Calculated properties

| crystal | symmetry | system | method | remark | surface formation energy [J m⁻²] |
|---|---|---|---|---|---|
| TiAu3Zn2 | P4/mmm | (110) surface, 8.6 Å film | DFT-HSE06 | doubtful: it includes the strain energy of another functional's geometry | 1.1 |
| In2AsSb | I-42d | (110) surface, 13.4 Å film | DFT (LDA) | doubtful: it includes the strain energy of another functional's geometry | 0.6 |
| CoCu6 | R-3m | (0001) surface, 14.4 Å film | BEEF-vdW | doubtful: it includes the strain energy of another functional's geometry | 1.2 |
| (001)-oriented orthorhombic PuPt surface | Cmcm | slab thickness = 12.7 Å | DFT-PBEsol | - | 1.4 |
| ScAsTe | Pnma | (010) surface, 3.9 Å film | MACE-MPA-0 (machine-learned potential) | - | 0.4 |
| (110)-oriented tetragonal TaCuZn2 surface | P4mm | slab thickness = 7.9 Å | DFT (LDA) | doubtful: it includes the strain energy of another functional's geometry | 2.1 |
| SnHg3Se4 | Pmn21 | (010) surface, 15.0 Å film | DFT-PBEsol | - | 0.1 |
| (100)-oriented C38-type MnAlGe surface | - | slab thickness = 5.8 Å | DFT-PBEsol | - | 1.7 |